Computed values

* monoclinic Y3Al3In2N8 (P2/m), constrained to the Y3Sc3In2N8 lattice: PBEsol mean electron effective mass 0.19 m_e
* rhombohedral CaGe2P2 (R-3m): r2SCAN-L density of states within about 0.2 eV of the Fermi level 0.062 states/eV per atom
* tetragonal Pb2ScO3F (P4/nmm): MS-PBEl volume 16.1 Å³/atom
* orthorhombic LiNaAl2Se4 (Pmm2): r²SCAN volume 24.7 Å³/atom